Simulation summary

- O at the Mo Σ3 (111) symmetric tilt GB with [1$\bar{1}$0] tilt axis (bcc), one impurity atom per 0.69 nm²: DFT-PBEsol (remark: only its sign in r2SCAN was checked against measurements) solute-induced change in the work of separation per solute atom in the Rice-Wang model, lowest-energy site on either fracture surface (negative = embrittling) -0.95 eV
- P at the (11-21)[1-100] symmetric tilt grain boundary in hcp Ru, one solute atom per 0.84 nm²: DFT-PBEsol (remark: only its sign in r2SCAN was checked against measurements) solute-induced change in the work of separation per solute atom in the Rice-Wang model, lowest-energy site on either fracture surface (negative = embrittling) -2.19 eV
- Ru solute at the Σ9 (111)/($\bar{1}$$\bar{1}$5)[1$\bar{1}$0] asymmetric tilt GB in fcc Cu, one impurity atom per 1.00 nm²: DFT-r2SCAN (remark: only its sign was checked against measurements) ΔW$_{sep}$ per solute atom (Rice-Wang), as-cleaved solute site, negative for embrittlement 0.47 eV, segregation-induced change in ideal work of fracture per unit area, solute staying at its as-cleaved site 0.08 J m-2